{"formula": "BaCrSeO6", "sg": "C2", "xc": "DFT (r2SCAN)", "mean Cr spin moment together with the spin it induces in its surroundings [μ_B]": 2}
{"formula": "strontium cobalt indium oxide (Sr₂CoInO₅)", "sg": "Cmc2₁, No. 36", "xc": "DFT (r2SCAN)", "mean Co spin moment together with the spin it induces in its surroundings [μ_B]": 3.82}
{"formula": "Sr₂YCu₂CrO₈", "sg": "P4/mmm, No. 123", "xc": "DFT (r2SCAN)", "mean Cu spin moment together with the spin it induces in its surroundings [μ_B]": 0.61, "mean Cr spin moment together with the spin it induces in its surroundings [μ_B]": 0.95}
{"formula": "A-site-ordered perovskite TmCu₃Mn₄O₁₂", "xc": "DFT (r2SCAN)", "mean Mn spin moment together with the spin it induces in its surroundings [μ_B]": 2.49}
{"formula": "lutetium cobalt boride (LuCo₃B₂)", "sg": "P6/mmm, No. 191", "xc": "DFT (r2SCAN)", "mean Co spin moment together with the spin it induces in its surroundings [μ_B]": 0.36}
{"formula": "Mn(SO₂)₂(AsF₆)₂", "sg": "Fdd2, No. 43", "xc": "r²SCAN+U", "mean Mn spin moment together with the spin it induces in its surroundings [μ_B]": 5}
{"formula": "strontium zinc rhenium oxide (Sr₂ZnReO₆)", "sg": "P2₁/c, No. 14", "xc": "DFT (r2SCAN)", "mean Re spin moment together with the spin it induces in its surroundings [μ_B]": 1}
{"formula": "Pb₂CoTeO₆", "sg": "P1̄, No. 2", "xc": "r²SCAN+U", "mean Co spin moment together with the spin it induces in its surroundings [μ_B]": 3}
{"formula": "SrEuGe₂N₄", "sg": "I4̄, No. 82", "xc": "r²SCAN+U", "mean Eu spin moment together with the spin it induces in its surroundings [μ_B]": 6.99}
{"formula": "β-FePO₄", "xc": "r²SCAN+U", "mean Fe spin moment together with the spin it induces in its surroundings [μ_B]": 5}
{"formula": "thallium manganese chloride (Tl₅Mn₃Cl₁₂)", "sg": "P6̄2m, No. 189", "xc": "DFT (r2SCAN)", "mean Mn spin moment together with the spin it induces in its surroundings [μ_B]": 4.67}
{"formula": "Sc2HfVO6", "sg": "R3", "xc": "r²SCAN+U", "mean V spin moment together with the spin it induces in its surroundings [μ_B]": 3}
{"formula": "magnesium cobalt chloride (MgCoCl₄)", "sg": "P2/m, No. 10", "xc": "r²SCAN+U+rVV10", "mean Co spin moment together with the spin it induces in its surroundings [μ_B]": 3}
{"formula": "Ni₂(O₃)(SO₄)", "sg": "Pmn2₁, No. 31", "xc": "r²SCAN+U", "mean Ni spin moment together with the spin it induces in its surroundings [μ_B]": 2}
{"formula": "lithium vanadium fluoride (LiVF₃)", "sg": "R3c, No. 161", "xc": "r²SCAN+U", "mean V spin moment together with the spin it induces in its surroundings [μ_B]": 3}
{"formula": "sodium silver palladium oxide (Na₄AgPd₃O₈)", "sg": "C2/m, No. 12", "xc": "DFT (r2SCAN)", "mean Ag spin moment together with the spin it induces in its surroundings [μ_B]": 1}